1. Mo$_{2}$B$_{3}$ [Cmcm]: G0W0 from r2SCAN τ$_{e}$ at 2 eV (G₀W₀) 5.1 fs, single-shot GW inelastic MFP of excited electrons at 2 eV 1.89 nm, single-shot GW inelastic MFP of excited electrons at 5 eV 0.8 nm, inelastic lifetime τ of 2 eV holes in the G0W0 approximation 7.6 fs, inelastic scattering length of holes at 2 eV in the G0W0 approximation 4.3 nm
2. Zr$_{3}$Ti$_{3}$N [Fd$\bar{3}$m]: G0W0 from r2SCAN τ$_{e}$ at 2 eV (G₀W₀) 4.3 fs, single-shot GW inelastic MFP of excited electrons at 2 eV 0.7 nm, single-shot GW inelastic MFP of excited electrons at 5 eV 0.2 nm, inelastic lifetime τ of 2 eV holes in the G0W0 approximation 1.9 fs, inelastic scattering length of holes at 2 eV in the G0W0 approximation 0.3 nm
3. MgNiCu [Cmcm]: G0W0 from r2SCAN τ$_{e}$ at 2 eV (G₀W₀) 5.8 fs, single-shot GW inelastic MFP of excited electrons at 2 eV 5.7 nm, single-shot GW inelastic MFP of excited electrons at 5 eV 1.4 nm, inelastic lifetime τ of 2 eV holes in the G0W0 approximation 2.4 fs, inelastic scattering length of holes at 2 eV in the G0W0 approximation 0.4 nm
4. Ti$_{2}$Ge$_{3}$ [Cmce]: G0W0 from r2SCAN τ$_{e}$ at 2 eV (G₀W₀) 6.9 fs, single-shot GW inelastic MFP of excited electrons at 2 eV 1.2 nm, single-shot GW inelastic MFP of excited electrons at 5 eV 0.4 nm, inelastic lifetime τ of 2 eV holes in the G0W0 approximation 6.1 fs, inelastic scattering length of holes at 2 eV in the G0W0 approximation 1.8 nm
5. Hf3Cu4Si2 [P-62m]: G0W0 from r2SCAN τ$_{e}$ at 2 eV (G₀W₀) 7.1 fs, single-shot GW inelastic MFP of excited electrons at 2 eV 1.9 nm, single-shot GW inelastic MFP of excited electrons at 5 eV 0.8 nm, inelastic lifetime τ of 2 eV holes in the G0W0 approximation 9.2 fs, inelastic scattering length of holes at 2 eV in the G0W0 approximation 2.4 nm
6. Li$_{2}$CoGa$_{8}$ [P4/mmm]: G0W0 from r2SCAN τ$_{e}$ at 2 eV (G₀W₀) 10.9 fs, single-shot GW inelastic MFP of excited electrons at 2 eV 9.9 nm, single-shot GW inelastic MFP of excited electrons at 5 eV 2.6 nm, inelastic lifetime τ of 2 eV holes in the G0W0 approximation 4.8 fs, inelastic scattering length of holes at 2 eV in the G0W0 approximation 2.2 nm
7. Sc2PdAl [P4/mmm]: G0W0 from r2SCAN τ$_{e}$ at 2 eV (G₀W₀) 4.1 fs, single-shot GW inelastic MFP of excited electrons at 2 eV 1.1 nm, single-shot GW inelastic MFP of excited electrons at 5 eV 0.4 nm, inelastic lifetime τ of 2 eV holes in the G0W0 approximation 5.4 fs, inelastic scattering length of holes at 2 eV in the G0W0 approximation 2.9 nm
8. TiV$_{3}$N$_{4}$ [Pm$\bar{3}$m]: G0W0 from r2SCAN τ$_{e}$ at 2 eV (G₀W₀) 2.4 fs, single-shot GW inelastic MFP of excited electrons at 2 eV 0.6 nm, single-shot GW inelastic MFP of excited electrons at 5 eV 0.253 nm, inelastic lifetime τ of 2 eV holes in the G0W0 approximation 1.3 fs, inelastic scattering length of holes at 2 eV in the G0W0 approximation 0.8 nm
9. Zr$_{3}$GaC [Cmcm]: G0W0 from r2SCAN τ$_{e}$ at 2 eV (G₀W₀) 5.4 fs, single-shot GW inelastic MFP of excited electrons at 2 eV 1.87 nm, single-shot GW inelastic MFP of excited electrons at 5 eV 0.4 nm, inelastic lifetime τ of 2 eV holes in the G0W0 approximation 3.9 fs, inelastic scattering length of holes at 2 eV in the G0W0 approximation 0.9 nm
10. YPd2B2C [I4/mmm]: G0W0 from r2SCAN τ$_{e}$ at 2 eV (G₀W₀) 5.4 fs, single-shot GW inelastic MFP of excited electrons at 2 eV 4.1 nm, single-shot GW inelastic MFP of excited electrons at 5 eV 1.0 nm, inelastic lifetime τ of 2 eV holes in the G0W0 approximation 10.1 fs, inelastic scattering length of holes at 2 eV in the G0W0 approximation 4.6 nm
11. Pd$_{5}$ZnS [P4/mmm]: G0W0 from r2SCAN τ$_{e}$ at 2 eV (G₀W₀) 8.8 fs, single-shot GW inelastic MFP of excited electrons at 2 eV 6.3 nm, single-shot GW inelastic MFP of excited electrons at 5 eV 1.89 nm, inelastic lifetime τ of 2 eV holes in the G0W0 approximation 4.4 fs, inelastic scattering length of holes at 2 eV in the G0W0 approximation 0.9 nm
12. MoB$_{3}$ [R$\bar{3}$m]: G0W0 from r2SCAN τ$_{e}$ at 2 eV (G₀W₀) 9.2 fs, single-shot GW inelastic MFP of excited electrons at 2 eV 4.0 nm, single-shot GW inelastic MFP of excited electrons at 5 eV 1.2 nm, inelastic lifetime τ of 2 eV holes in the G0W0 approximation 16.3 fs, inelastic scattering length of holes at 2 eV in the G0W0 approximation 5.3 nm
13. Nb$_{3}$Al$_{3}$C [Fd$\bar{3}$m]: G0W0 from r2SCAN τ$_{e}$ at 2 eV (G₀W₀) 8.2 fs, single-shot GW inelastic MFP of excited electrons at 2 eV 1.8 nm, single-shot GW inelastic MFP of excited electrons at 5 eV 0.4 nm, inelastic lifetime τ of 2 eV holes in the G0W0 approximation 6.7 fs, inelastic scattering length of holes at 2 eV in the G0W0 approximation 1.2 nm
14. CoGa4Al [I4/mcm]: G0W0 from r2SCAN τ$_{e}$ at 2 eV (G₀W₀) 12.0 fs, single-shot GW inelastic MFP of excited electrons at 2 eV 8.2 nm, single-shot GW inelastic MFP of excited electrons at 5 eV 3.1 nm, inelastic lifetime τ of 2 eV holes in the G0W0 approximation 5.6 fs, inelastic scattering length of holes at 2 eV in the G0W0 approximation 1.5 nm
15. LuCuGe [P$\bar{6}$m2]: G0W0 from r2SCAN τ$_{e}$ at 2 eV (G₀W₀) 6.5 fs, single-shot GW inelastic MFP of excited electrons at 2 eV 3.6 nm, single-shot GW inelastic MFP of excited electrons at 5 eV 1.2 nm, inelastic lifetime τ of 2 eV holes in the G0W0 approximation 5.2 fs, inelastic scattering length of holes at 2 eV in the G0W0 approximation 3.0 nm
16. HfNiAg [I4mm]: G0W0 from r2SCAN τ$_{e}$ at 2 eV (G₀W₀) 9.6 fs, single-shot GW inelastic MFP of excited electrons at 2 eV 3.1 nm, single-shot GW inelastic MFP of excited electrons at 5 eV 0.6 nm, inelastic lifetime τ of 2 eV holes in the G0W0 approximation 7.1 fs, inelastic scattering length of holes at 2 eV in the G0W0 approximation 0.9 nm
17. Bi$_{3}$Se$_{2}$S$_{2}$ [C2/m]: G0W0 from r2SCAN τ$_{e}$ at 2 eV (G₀W₀) 4.2 fs, single-shot GW inelastic MFP of excited electrons at 2 eV 1.8 nm, single-shot GW inelastic MFP of excited electrons at 5 eV 1.4 nm, inelastic lifetime τ of 2 eV holes in the G0W0 approximation 16.8 fs, inelastic scattering length of holes at 2 eV in the G0W0 approximation 4.0 nm
18. Y3MgC [Pm-3m]: G0W0 from r2SCAN τ$_{e}$ at 2 eV (G₀W₀) 4.4 fs, single-shot GW inelastic MFP of excited electrons at 2 eV 1.0 nm, single-shot GW inelastic MFP of excited electrons at 5 eV 0.4 nm, inelastic lifetime τ of 2 eV holes in the G0W0 approximation 2.6 fs, inelastic scattering length of holes at 2 eV in the G0W0 approximation 1.2 nm
19. TiP [Fm-3m]: G0W0 from r2SCAN τ$_{e}$ at 2 eV (G₀W₀) 2.2 fs, single-shot GW inelastic MFP of excited electrons at 2 eV 0.7 nm, single-shot GW inelastic MFP of excited electrons at 5 eV 0.7 nm, inelastic lifetime τ of 2 eV holes in the G0W0 approximation 7.7 fs, inelastic scattering length of holes at 2 eV in the G0W0 approximation 5.0 nm
20. Zr$_{2}$AlSi$_{2}$ [P4/mbm], start: r²SCAN: G0W0 from r2SCAN τ$_{e}$ at 2 eV (G₀W₀) 7.0 fs, single-shot GW inelastic MFP of excited electrons at 2 eV 3.2 nm, inelastic lifetime τ of 2 eV holes in the G0W0 approximation 6.7 fs, inelastic scattering length of holes at 2 eV in the G0W0 approximation 2.8 nm, single-shot GW inelastic MFP of excited electrons at 5 eV 0.8 nm
21. TiV$_{3}$ [P4/nmm]: G0W0 from r2SCAN τ$_{e}$ at 2 eV (G₀W₀) 4.9 fs, single-shot GW inelastic MFP of excited electrons at 2 eV 0.8 nm, single-shot GW inelastic MFP of excited electrons at 5 eV 0.6 nm, inelastic lifetime τ of 2 eV holes in the G0W0 approximation 3.1 fs, inelastic scattering length of holes at 2 eV in the G0W0 approximation 0.6 nm
22. Ti$_{4}$NbIn$_{3}$ [I4/mmm]: G0W0 from r2SCAN τ$_{e}$ at 2 eV (G₀W₀) 3.16 fs, single-shot GW inelastic MFP of excited electrons at 2 eV 0.7 nm, single-shot GW inelastic MFP of excited electrons at 5 eV 0.4 nm, inelastic lifetime τ of 2 eV holes in the G0W0 approximation 3.8 fs, inelastic scattering length of holes at 2 eV in the G0W0 approximation 1.2 nm
23. Pt5Se4 [P21/c]: G0W0 from r2SCAN τ$_{e}$ at 2 eV (G₀W₀) 6.3 fs, single-shot GW inelastic MFP of excited electrons at 2 eV 1.9 nm, single-shot GW inelastic MFP of excited electrons at 5 eV 0.8 nm, inelastic lifetime τ of 2 eV holes in the G0W0 approximation 8.2 fs, inelastic scattering length of holes at 2 eV in the G0W0 approximation 1.4 nm
24. Nb$_{4}$SiSb$_{2}$ [I4/mcm]: G0W0 from r2SCAN τ$_{e}$ at 2 eV (G₀W₀) 5.9 fs, single-shot GW inelastic MFP of excited electrons at 2 eV 1.6 nm, single-shot GW inelastic MFP of excited electrons at 5 eV 0.56 nm, inelastic lifetime τ of 2 eV holes in the G0W0 approximation 7.3 fs, inelastic scattering length of holes at 2 eV in the G0W0 approximation 1.5 nm